Calculated properties

Task: estimate the DFT (PBEsol) result for O₉Pb₂SnTi₃ (No. 123) (at a pressure of 2 GPa).
Answer: calculated band gap 1.23 eV

Q: What does DFT (PBEsol) give for AlHf₂N₅TiW (No. 44) (lattice fixed to that of CrWTiHf₂N₅)?
A: The mean distance to the nearest neighbour is 2.120 Å and the mean distance from the Al site to its 6 nearest neighbours is 2.079 Å.

Task: estimate the DFT (r2SCAN) result for CdMg₅Te₆ (No. 156).
Answer: elastic constant C33 63.92 GPa, elastic constant C44 12.08 GPa, Poisson's ratio (Hill average) 0.339, longitudinal speed of sound in a polycrystal 3.737 km/s, transverse speed of sound in a polycrystal 1.845 km/s and elastic Debye temperature 190.4 K

Task: estimate the PET-OMAD-S (machine-learned potential) result for PdSnV₆ (No. 143).
Answer: elastic constant C44 73.73 GPa, Poisson's ratio (Hill average) 0.347, longitudinal speed of sound in a polycrystal 5.797 km/s, transverse speed of sound in a polycrystal 2.807 km/s and elastic Debye temperature 389.4 K

Task: estimate the PET-MAD-S 1.6 (machine-learned potential) result for AsGa₅N₄ (No. 160).
Answer: shear modulus (Hill average) 71.92 GPa, Young's modulus (Hill average) 185.4 GPa, elastic constant C11 245.1 GPa, elastic constant C12 100.9 GPa, elastic constant C13 80.50 GPa and elastic constant C33 304.9 GPa

Q: What does DFT (PBEsol) give for Al₂Fe₃ (No. 43) (ε_biax = -2.4% in the (010) plane)?
A: The net magnetic moment is 1.14 μB/atom.

Task: estimate the HSE06+D3(BJ) result for AuBr₃ (No. 14).
Answer: calculated smallest direct gap 1.668 eV and hole mass (harmonic mean over directions) 2.315 m_e

Task: estimate the optPBE-vdW result for BrHILu (No. 156).
Answer: hole mass (harmonic mean over directions) 1.375 m_e

Task: estimate the DFT (LDA) result for Co₂IrSi₅Ti (No. 156) (ε_biax = -1% in the (0001) plane).
Answer: calculated band gap 0.00 eV

Task: estimate the rMS-RPBEl result for W2VSnSe8 (P3m1).
Answer: density of states within about 0.4 eV of the Fermi level 0.425 states/eV per atom, spin polarisation near the Fermi level 30.37 % and largest spin moment on one atom 1.442 μB

Q: What does DFT (PBEsol) give for Cl₆LiTiTl₂ (No. 164) (remark: without LO-TO splitting)?
A: The highest zone-center phonon frequency is 388 cm-1.

Q: What does PET-MAD-S 1.6 (machine-learned potential) give for Co₂NbNiSi₅ (No. 156) (uniaxially strained by +1.5% along [11̄00])?
A: The energy relative to the unstrained cell is 2.182 meV/atom and the uniaxial stress, positive in tension is 3.406 GPa.